formula  space group  method  cell volume per atom [Å^3/atom]
monoclinic Ag2MgCoF6  #14  r2SCAN+U  12.2